Simulation summary

ClCsF2 in R-3m, S_Cl center, site fraction 1/8 by vdW-DF (remark: doubtful: it includes the strain energy of another functional's geometry) -> substitution energy 0.83 eV
Sc3MnS6 (scandium manganese sulfide) in R3, Y_Sc center (site 1 of 3), site fraction 1/9 by r2SCAN+rVV10 (remark: doubtful: it includes the strain energy of another functional's geometry) -> substitution energy -0.35 eV
Ta3Al2C (tantalum aluminum carbide) in P4132, Si_Al center, site fraction 1/8 by BLYP (remark: doubtful: it includes the strain energy of another functional's geometry) -> substitution energy 0.80 eV
Nb-Rh-Au compound Nb6RhAu in Pm-3, Cd_Au center, site fraction 1/4 by PET-OMat-S (machine-learned potential) -> substitution energy 1.31 eV
Ga4AlAs5 in I-4m2, Te substituting for As (site 1 of 3), 1 in 15 by DFT-HSE06 (remark: doubtful: it includes the strain energy of another functional's geometry) -> substitution energy 1.53 eV
CNNb2 in Cmc21, As_N center, site fraction 1/8 by r2SCAN+SOC (remark: doubtful: it includes the strain energy of another functional's geometry) -> substitution energy 3.87 eV
Zr-Au-Ga compound Zr6AuGa in Pm-3, Al_Ga center, site fraction 1/4 by r2SCAN+SOC -> substitution energy 0.25 eV
Fr2LuAgBr6 (francium lutetium silver bromide) in I4/mmm, I_Br center, site fraction 1/18 by PET-MAD-S 1.6 (machine-learned potential) -> substitution energy 0.64 eV
Rh-Sn compound RhSn2 in I4/mcm, Li_Sn center, site fraction 1/16 by DFT-r2SCAN (remark: doubtful) -> substitution energy -0.31 eV
SrPdF4 in I4/mcm, Pb substituting for Sr, 1 in 4 by r2SCAN+rVV10 -> substitution energy 5.11 eV
chalcopyrite cadmium tin phosphide, Hg_Cd center, site fraction 1/8 by DFT-HSE06 -> substitution energy 0.57 eV
PtTe (platinum telluride) in P63/mmc, Mn_Pt center, site fraction 1/16 by DFT-PBEsol -> substitution energy 0.31 eV